formula	system	functional	ω_harm (intensity-weighted mean) [1/cm]
H-covered Si(001)-2×1	band of the Si-H stretch of SiH2 bonded to two Si (4 modes per cell) at the reacting site before the step H* + H* → H2(g) (with one atom from each of two neighbouring top atoms that aren't dimerised (SiH-H and SiH-H); each site atom also has an outer H), 2.4 nm² cell	rev-vdW-DF2	2102